Computed values

formula & symmetry & case & method & remark & result & lab value \\
\hline
BiNbO4 & Cmmm & at 16 GPa & HSE03 & - & calculated electronic band gap 1.76 eV & BiNbO4 (phase not stated) at ambient pressure: band gap = 3.5 eV \\
BaFe2P2I2 & Immm & -0.5% strain applied along the [100] axis & MACE-MPA-0 (machine-learned potential) & doubtful: it relaxed to a cell whose proportions differ from the given one's by over 8% & strain energy per atom 0.106 meV/atom; uniaxial stress (+ tensile, − compressive) -0.243 GPa & - \\
MnTe & Cmc21 & +0.75% uniaxial strain along [010] & HSEsol & - & magnetic moment per atom 0.00 Bohr magnetons per atom & - \\
ReSTe & Pm & - & r2SCAN meta-GGA & - & density of states N(E) averaged over approximately E_F ± 0.4 eV 0.297 states/eV per atom & - \\
ZrTiO4 & P21/m & - & GLLB-SC & doubtful: the cell's symmetry or starting geometry may have kept it from a lower structure & electron effective mass 1.72 m_e & - \\
MnCu3Ni2O6 & P-3m1 & - & r2SCAN meta-GGA & - & magnetic moment per atom 0.50 Bohr magnetons per atom & - \\
2H-NbSe2 & P63/mmc & - & DFT-LDA & - & density of states N(E) averaged over approximately E_F ± 0.2 eV 0.965 states/eV per atom & - \\
LaScTe3 & P3m1 & - & LDA+SOC & - & directionally averaged hole effective mass (harmonic mean) 0.747 m_e & - \\
CsGeI2Br & Pmmm & +0.8% equibiaxial strain in (001) & DFT (PBEsol) & - & unit cell dimension a 4.368 Å; lattice parameter b 5.504 Å; c 7.910 Å; density 4.709 g cm⁻³; ⟨d_NN⟩ 3.091 Å; minimum first-shell distance around I 2.999 Å & - \\
Ni3Cu3Al2 & R-3m & on the lattice of Ni3Cu3Sn2 & DFT (PBE) & - & ⟨d_NN⟩ 2.591 Å; mean Al-site bond distance (CN = 14) 2.789 Å & - \\
Ge3Si & Cm & - & DFT (PBE) & - & G_VRH 50.92 GPa; VRH Young's modulus 121.7 GPa; VRH Poisson's ratio 0.195; H_V (empirical estimate) 7.688 GPa; aggregate compressional wave velocity V_P 5.489 km/s & - \\
YMg & Pm-3m & in the YZn lattice & DFT (PBE) & - & density of states N(E) averaged over approximately E_F ± 0.2 eV 1.062 states/eV per atom; mean Fermi velocity ⟨v_F⟩ 3.107 10⁵ m/s; G_VRH 33.36 GPa; VRH Young's modulus 86.95 GPa; stiffness matrix element C11 92.48 GPa; stiffness matrix element C12 64.32 GPa & - \\
ScOs2 & P63/mmc & - & r2SCAN meta-GGA & doubtful: the k-mesh, or the interpolation on it, may be too coarse & unit cell dimension a 5.166 Å; c 8.590 Å & a = 5.179, c = 8.484 Å (C14) \\
HfN & F-43m & +2% equibiaxial strain in (110) & PW91 & - & density of states N(E) averaged over approximately E_F ± 0.2 eV 0.329 states/eV per atom; mean Fermi velocity ⟨v_F⟩ 7.296 10⁵ m/s & - \\
VCu2Sn & Ama2 & - & MACE-MPA-0 (machine-learned potential) & - & bulk modulus B_0 107 GPa & - \\
TiMoN2 & P-3m1 & - & DFT-LDA & - & density of states N(E) averaged over approximately E_F ± 0.2 eV 0.271 states/eV per atom & - \\